[PBEsol on HSE06 geometries] α-quartz silica (space group P3₂21), P substitutional on O (P_O), Q = +1, S = 1, ~C1 (remark: such values missed their lab check; the ground state is unsure; not corrected for spin contamination; values under 150 MHz may be the supercell's): axial ZFS D_SS from the spin-spin interaction alone = 8574 MHz, magnitude of the zero-field splitting parameter E (spin-spin contribution only) = 146 MHz
[PBEsol on HSE06 geometries] 4H-SiC (space group P63mc), B on C's site, 4H polytype, charge +1, spin 1, on the quasi-cubic site of C, about Cs symmetry (remark: such values missed their lab check; the ground state is unsure; not corrected for spin contamination; values under 150 MHz may be the supercell's): axial ZFS D_SS from the spin-spin interaction alone = 1826 MHz, magnitude of the zero-field splitting parameter E (spin-spin contribution only) = 30 MHz
[HSE] wurtzite aluminum nitride (space group P6₃mc), Si substitutional on N (Si_N), net charge +1, S = 1 spin state, roughly Cs-symmetric (remark: such values missed their lab check; not corrected for spin contamination): axial ZFS D_SS from the spin-spin interaction alone = 4510 MHz, magnitude of the zero-field splitting parameter E (spin-spin contribution only) = 179 MHz